First-principles data

PBEsol gives BaPtC3 (P6/mmm) a ρ_ph(300 K) along the highest-conductivity axis, with SOC of 6.56 μΩ·cm, a maximum-to-minimum directional resistivity ratio including the spin-orbit interaction of 19.27, a phonon contribution to the resistivity at 77 K (Ziman formula, spin-orbit effects included) of 1.70 μΩ·cm, a phonon-limited (1/ρ)(dρ/dT) at T = 300 K (with SOC) of 0.443 % per K, a τ_Drude (300 K, SOC) of 31.8 fs and a plasma frequency (PBEsol+SOC) of 4.01 eV.